Computed values

| compound | symmetry | system | functional | remark | result | lab value |
|---|---|---|---|---|---|---|
| B3PSb2 | P3m1 | neutral P-on-B antisite (next to 3 P and 1 Sb), under +1% of biaxial strain in the (0001) plane ({111} on the underlying cubic axes), 54-atom cell | DFT-r2SCAN | - | computed width of the largest electronic gap close to E<sub>F</sub> 0.402 eV; computed E<sub>gap</sub> (HOMO-LUMO) 0.402 eV | - |
| InAlPAs | C2 | - | DFT-PBEsol | - | volume per atom 24 A^3/atom | - |
| Ag3Cu3Sn2 | Pm | Ni substituting for Ag (site 2 of 3), 16.7% Ni | DFT-PBEsol | - | average DOS within approximately ±0.4 eV of the Fermi level 0.288 states/eV per atom | - |
| rhombohedral AgGaNBr | R3m, no. 160 | (11-20) facet, 8.3 Å thick layer | DFT-r2SCAN | - | computed minimum direct band gap 0.888 eV | - |
| monoclinic Ta<sub>3</sub>NbAsP<sub>3</sub> | Cm, no. 8 | - | DFT-r2SCAN | - | volume per atom 16 A^3/atom | - |
| hexagonal TiRh | P-6m2, no. 187 | (11-20) facet, 5.7 Å thick layer | DFT-PBE | doubtful: it includes the strain energy of another functional's geometry | specific surface energy 1.6 J/m² | - |
| monoclinic In<sub>2</sub>SeS | Pm, no. 6 | 2D sheet, 2 monolayers | SCAN | - | CBM depth below vacuum 4.5 eV | - |
| monoclinic AlGa<sub>5</sub>P<sub>3</sub>As<sub>3</sub> | Cm, no. 8 | - | PET-MAD-S 1.6 (machine-learned potential) | - | polycrystalline longitudinal sound velocity 5.406 km/s; transverse sound velocity v<sub>t</sub> of the polycrystalline aggregate 3.144 km/s; Θ<sub>D</sub> (elastic) 373.3 K | - |
| tetragonal MoW<sub>3</sub>Ge<sub>4</sub>Si<sub>4</sub> | I4mm, no. 107 | - | DFT-PBEsol | - | formation enthalpy -0.3 eV per atom | - |
| Li4SrN2 | I41/amd | (110) surface, 6.7 Å film | DFT-PBEsol | - | work function 3.1 eV | - |
| tetragonal AgCuIn<sub>4</sub> | I422, no. 97 | (100) facet, 6.8 Å thick layer | DFT-r2SCAN | - | work function 4.2 eV | - |
| orthorhombic W<sub>2</sub>Mo | Fmmm, no. 69 | (010) facet, 6.7 Å thick layer | DFT-PBEsol | - | average DOS within approximately ±0.2 eV of the Fermi level 0.883 states/eV per atom | - |
| monoclinic BiSbTe<sub>3</sub> | C2/m, no. 12 | 2D sheet, number of layers: 1 | PET-OMAD-S+D3(BJ) (machine-learned potential) | - | cleavage energy 0.7 J/m² | - |
| ZrTiAs2 | P-6m2 | Sn substituting for As (next to 6 Zr), 1 in 16 | WC | doubtful: it includes the strain energy of another functional's geometry | energy of substitution 1.8 eV | - |
| rhombohedral Cu<sub>2</sub>InAlO<sub>4</sub> | R-3m, no. 166 | (11-20) facet, 4.6 Å thick layer | DFT-PBEsol | - | mean nearest-neighbour (NN) spacing 1.854 Å; film thickness (nucleus to nucleus) 3.279 Å; shortest interatomic distance d<sub>min</sub> 1.787 Å | - |
| B2 NiAl | Pm-3m, no. 221 | (110) facet, 10.1 Å thick layer | DFT-PBEsol | - | average DOS within approximately ±0.2 eV of the Fermi level 0.483 states/eV per atom | - |
| InS | Pnnm | (010) surface, 10.7 Å film | DFT-PBE | - | mean nearest-neighbour (NN) spacing 2.579 Å; film thickness (nucleus to nucleus) 7.819 Å; shortest interatomic distance d<sub>min</sub> 2.575 Å | - |
| rutile SnO2 | P42/mnm | neutral Sn vacancy, 24-atom cell | DFT-PBE | - | M<sub>tot</sub> per cell 4 μB; highest spin magnetic moment among all atomic sites 0.615 μB | - |
| hexagonal Au<sub>2</sub>InGa<sub>2</sub> | P6<sub>3</sub>/mmc, no. 194 | (0001) facet, 12.8 Å thick layer | DFT-PBEsol | - | specific surface energy 0.8 J/m² | - |
| rhombohedral InGaO<sub>3</sub> | R3c, no. 161 | zinc substitutional on gallium (Zn<sub>Ga</sub>), with 25% zinc | PBE0+D3(BJ) | - | computed E<sub>gap</sub> (HOMO-LUMO) 0.000 eV; M<sub>tot</sub> per cell 1 μB; highest spin magnetic moment among all atomic sites 0.204 μB | - |
| rhombohedral MoSiC<sub>2</sub> | R3m, no. 160 | (11-20) facet, 7.8 Å thick layer | DFT-PBEsol | - | average DOS within approximately ±0.2 eV of the Fermi level 0.463 states/eV per atom | - |
| orthorhombic Ta<sub>2</sub>O<sub>5</sub> | Pbam, no. 55 | tungsten substitutional on tantalum (W<sub>Ta</sub>), substituted fraction x = 1/8 | DFT-PBEsol | - | computed width of the largest electronic gap close to E<sub>F</sub> 2.745 eV; computed E<sub>gap</sub> (HOMO-LUMO) 0.000 eV | Ta2O5 (phase not stated): band gap 4.0 eV (n-type) |
| rhombohedral CuGaTe<sub>2</sub> | R-3m, no. 166 | (11-20) facet, 8.1 Å thick layer | DFT-PBE | - | mean nearest-neighbour (NN) spacing 2.670 Å; film thickness (nucleus to nucleus) 6.221 Å; shortest interatomic distance d<sub>min</sub> 2.618 Å | - |
| monoclinic WMoIn<sub>2</sub>As<sub>2</sub> | C2/m, no. 12 | - | DFT-PBE | - | average DOS within approximately ±0.2 eV of the Fermi level 0.715 states/eV per atom | - |